DFT results

Crystal	Space group	Method	Volume [Å³/atom]
UNi5	F-43m	r²SCAN+SOC	12.5